Computed values

G₀W₀@r2SCAN run on V2GaC (P63/mmc) finished: G0W0 electron lifetime at 2 eV = 3.17 fs, electron IMFP at 2 eV (G0W0) = 0.7 nm, electron IMFP at 5 eV (G0W0) = 0.5 nm, G0W0 hole lifetime at 2 eV = 6.3 fs, inelastic mean free path (IMFP) of 2 eV holes from G₀W₀ = 1.6 nm
HSE06 with independent particles run on calcite-type FeBO3 (#167) finished: Abbe number from the HSE06 band structure = 17.8, independent-particle optical dielectric constant from the HSE06 band structure = 3.95, HSE06 absorption coefficient at 193 nm = 36.91 per μm
r2SCAN+rVV10 run on orthorhombic HgCd2SeS2 (#36) finished: computed smallest direct band-gap energy E_g,dir = 0.81 eV
rev-vdW-DF2 run on NOF (P212121) finished: calculated density = 1.82 g cm⁻³, energy relative to the most stable decomposition products = -29 meV atom⁻¹ [observed: NOF (solid): density 1.719 g/cm³]
r2SCAN+rVV10 run on rutile SnO2, (1 1 0) slab finished: surface formation energy = 1.6 J m⁻²
r2SCAN+rVV10 run on tetragonal Tl2CdSiTe4 (#121) finished: shear modulus of elasticity = 13 GPa, E = 34 GPa
r2SCAN run on R-Nb2O5, (0 0 1) slab finished: surface formation energy = 0.6 J m⁻²
rev-vdW-DF2 run on orthorhombic HCl finished: E_f = -0.6 eV atom⁻¹
HSE06 run on rhombohedral GdInSe2 (#166) finished: computed smallest direct band-gap energy E_g,dir = 1.29 eV
TASK run on orthorhombic YAlS3 (#40) finished: computed min. direct gap minus E_g (TASK mGGA) = 0.02 eV
r2SCAN+rVV10 run on Cu2CdSnSeS3 (Cm), (001) surface finished: surface formation energy = 0.5 J m⁻²
isotropic Eliashberg theory in r2SCAN run on tetragonal TiGa2 (#141) finished: isotropic Eliashberg T_c (r2SCAN, SOC-corrected where applicable) = 0.0 K
linear response in r2SCAN run on hexagonal YMgZn4 (#191) finished: electron-phonon coupling constant λ (r2SCAN) = 0.53
r2SCAN+U run on rhombohedral ZnNiGe2O6 (#146), temperature: 300 (remark: without scattering by spins) finished: r2SCAN+U Boltzmann-transport lattice thermal conductivity κ_l along the highest-κ direction at 300 K = 12.25 W/m-K, r2SCAN+U BTE mean phonon thermal conductivity at 300 K neglecting phonon-isotope scattering = 11.68 W/m-K, a-axis lattice thermal conductivity κ_lat at 300 K (r2SCAN+U, phonon BTE) = 12.25 W/m-K, lattice contribution to the thermal conductivity along b at 300 K (Peierls–Boltzmann equation, r2SCAN with a Hubbard U correction) = 12.25 W/m-K, phonon thermal conductivity in the c direction at 300 K from the BTE with r2SCAN+U force constants = 9.84 W/m-K
r2SCAN run on orthorhombic La3SiN (#62) finished: magnetization M = 0.1 μB/atom
r2SCAN+rVV10 run on orthorhombic YBiTe (#62) finished: E_f = -1.2 eV atom⁻¹